DFT results

C4H5NO4²⁻ in water, singlet; ligand, in any protonation state: iminodiacetate; ωB97M-V/SMD//B3LYP-D4 with no outer waters; most negative IAO atomic charge among the donor atoms: -0.79 e; IAO charge on the most positive H: 0.285 e
a-In–Ga–Zn–O with cation ratio In:Ga:Zn = 2:1:3, In atom (neighbours O at 2.08, 2.14, 2.19, 2.21, 2.31 and 2.41 Å; nearest metal Zn at 2.99 Å; 4.99 Å from the defect) at an O vacancy (charge +1; the missing O was bonded to 2 In, 1 Ga and 1 Zn; nearest metals In at 1.9 Å, Zn at 2.2 Å, Ga at 2.3 Å, In at 2.8 Å and Zn at 3.7 Å); DFT-r2SCAN (remark: not checked against measurements; a learned potential made the glass; this method's Ga and In couplings were 30 to 70% too small in two measured radicals; the isotropic part lacks core polarization; this form is never the stable one in HSE06); ¹¹⁵In Fermi contact hyperfine coupling: 147 MHz; weakest principal hyperfine coupling to the indium-115 nucleus: 143 MHz; middle eigenvalue of the In-115 hyperfine matrix (ordered by magnitude): 144 MHz; principal ¹¹⁵In hyperfine coupling constant of greatest magnitude: 154 MHz
bare Mo(110), reaction Ru(tmm)(CO)3 → Ru(tmm)(CO)3* (between the inhibitors; Ru(tmm)(CO)3 = tricarbonyl(trimethylenemethane)ruthenium) at a full inhibitor layer of ethanol (bound by EtOH → C2H5O* + ½ H2; 5.9 per nm²), less one molecule per cell,, 1.54 nm² cell, gas at 10 Pa; transition-state theory on r²SCAN+rVV10 (remark: not checked against measurements; a lower path may exist; from a constrained structure, not a true saddle; the inhibitors move aside, over an unknown barrier; the reference layer relaxed to a lower form; the top may be a constrained point on the way into the layer; with estimated vibrations); base-10 logarithm of the per-site net rate in s⁻¹ at 150 °C, assuming no competing reactions: -12.5; base-10 logarithm of the per-site net rate in s⁻¹ at 250 °C, assuming no competing reactions: -10.6; base-10 logarithm of the per-site net rate in s⁻¹ at 350 °C, assuming no competing reactions: -9.2
one NO molecule on free-standing monolayer h-BN with a four-atom hole (one N and its three neighbours) whose 6 rim atoms are replaced by O, at the transition state for passing through; r²SCAN+rVV10; N-O bond length in the molecule: 1.153 Å; aperture expansion (mean in-plane nearest-neighbor displacement away from the guest): 0.03 Å; maximum displacement magnitude u_max among sheet atoms: 0.25 Å; deformation energy E_def of the sheet: 0.06 eV; total m_spin: 1 μ_B
polar o-phase (Pca21) HfO2 (011) film with 8 layers of metal ions and vacuum on both sides, polar axis c, with 3 × (O replaced by 2 F) on each face per 37 Å² cell; r²SCAN+rVV10 (remark: not checked against measurements; the k-mesh can miss a band edge); ionisation energy of the positively polarised face: 8.29 eV; ionization potential (IP) of the negative polar face: 9.44 eV; electron affinity of the positive polar surface: 3.74 eV; χ (P⁻ surface): 4.89 eV; calculated E_gap (counting any surface states): 4.55 eV
C [Fd-3m], vacancy of C, net spin 0 μB at charge +2 and 1 μB at charge +1; HISS; configuration coordinate displacement ΔQ for the +2/+1 transition: 0.31 amu^½ Å; largest single-atom relaxation between charge states +2 and +1: 0.03 Å
trimethyl(pyrrolidino)silane adsorbed on 4H-SiC(0001), with one OH on each top Si atom, coverage 1.02 per nm², intact; ωB97M-V//r²SCAN+rVV10 (remark: not checked against measurements; an idealized termination); E_slab+ads − E_slab − E_ads,free: -0.76 eV
polycrystalline fcc Ag interconnect with a 1 nm non-conducting liner, trench twice as deep as wide, 295 K, diffuse walls, grains as long as the conductor is wide; LAK + a Boltzmann-Landauer line model (remark: not checked against measurements; some of the line model's inputs missed their lab checks; the grain boundaries' resistance may not be converged; the grain boundaries' resistance may depend on the cell); per-length wire resistance in a 8 nm wide trench: 1650 Ω/μm; per-length wire resistance in a 10 nm wide trench: 777 Ω/μm; per-length wire resistance in a 15 nm wide trench: 217 Ω/μm; per-length wire resistance in a 20 nm wide trench: 92.9 Ω/μm; per-length wire resistance in a 50 nm wide trench: 7.79 Ω/μm; per-length wire resistance in a 12 nm wide trench: 433 Ω/μm
N dangling bond (backed by three Ga) near the interface of Al₂O₃ on GaN(0001), 1.1 Å into the GaN from interface 2, the N face, (000-1), of GaN against Al2O3, total charge 0, reaction: N-H → bare N + H on a nearby anion; DFT-r2SCAN (remark: one path at one site in one model; the end is hardly a minimum; only H's modes are counted, with one too many at the saddle; not checked against measurements); zero-point energy correction to the forward activation energy, with hydrogen: -0.115 eV; ZPE correction to the forward barrier (D): -0.081 eV; zero-point vibrational energy correction to the reverse activation barrier, ordinary hydrogen (¹H): -0.075 eV; zero-point energy correction to the reverse barrier for deuterium: -0.053 eV; ΔE_ZPE (reaction, H): -0.039 eV; ZPE(final state) − ZPE(initial state), D isotope: -0.028 eV
Cu substituting for one Si atom at a depth of 0.4 Å in Si-terminated TaSi2(10-12); BEEF-vdW on rescaled rev-vdW-DF2 geometries (remark: the same calculation in rev-vdW-DF2 missed its lab check on pure metals); energy to replace one silicon atom with copper using the elemental solids as reservoirs: 1.12 eV; segregation energy relative to the equivalent site 4.2 Å below the surface (negative if this site is favored): -0.22 eV
CH2CHCH2* -> CH2CHCH* + H* on IrSi(011) with Si termination, in the b < a < c setting; harmonic transition-state theory on optB88-vdW//rev-vdW-DF2 (remark: the same calculation in rev-vdW-DF2 missed its lab check on barriers); log₁₀ of the forward rate constant k_f (s⁻¹) at 200 °C: 1.5; log₁₀ of the forward rate constant k_f (s⁻¹) at 300 °C: 3.5; log₁₀ of the forward rate constant k_f (s⁻¹) at 400 °C: 4.9; common logarithm of the rate constant of the back reaction in s⁻¹ per site, at 300 °C and unit coverages: 4.3
gas-phase dissociative ionization e⁻ + SnMe3(SMe) → SnMe3⁺ + SMe + 2 e⁻; r²SCAN-D4//ωB97X-D3(BJ) (remark: not checked against measurements); minimum energy thermochemically required for the reaction at 0 K: 9.33 eV
P42/nmc tetragonal HfO2:(Y,F), Y on 6.25% of cation sites, F on 3.12% of anion sites, stress-free, one quasi-random Hf30Y2O62F2 cell; HSE06 on r²SCAN+rVV10 geometries (remark: not checked against measurements; the tetragonal cell is distorted, and is tetragonal only on average); top of the occupied states relative to that of the polar Pca2_1 phase, anion-aligned: -0.07 eV; conduction band minimum relative to that of the polar Pca21 phase (aligned at the anions): 0.02 eV
second transition state (TS2) on the pathway in which OH⁻ attacks GeCl3-OGeH3 (a cluster representing GeO2) in water and breaks its Ge–O bond, 3 further explicit waters, etchant at 1 mol/L, associative path; at this point: Ge-O forms; ωB97M-V/SMD//B3LYP-D4; WBI of the Ge–O bond to the leaving group: 0.71; IAO-derived charge of the germanium center: 1.31 e; IAO charge q(O) of the leaving atom: -0.90 e; Wiberg bond index (WBI) for the incipient Ge–O bond: 0.11
Cu2O(100) slab with 5.6 bridge-bonded OH per nm² (native Cu oxide model), reaction HfI4 → HfI3* + I* (with one of the surface's OH pulled off it and onto the Hf in the product's settled form), 1.43 nm² cell, gas at 10 Pa; transition-state theory on r²SCAN+rVV10 (remark: this method missed its lab check on sticking probabilities; a lower path may exist; includes a rearrangement of the surface; the saddle covers only part of the step); base-10 logarithm of the per-site net rate in s⁻¹ at 150 °C, assuming no competing reactions: 4.0; base-10 logarithm of the per-site net rate in s⁻¹ at 250 °C, assuming no competing reactions: 3.9; base-10 logarithm of the per-site net rate in s⁻¹ at 350 °C, assuming no competing reactions: 3.9; base-10 logarithm of the per-site net rate in s⁻¹ at 450 °C, assuming no competing reactions: 3.9
gas-phase reaction cyclo[CHCHCHCHCHCHCHCH] → cyclo[CCHCHCCHCHCHCH] + H2; r²SCAN-D4//PBE0-D3(BJ) (remark: not checked against measurements); reaction enthalpy Δ_rH at T = 298 K: 268.9 kJ mol⁻¹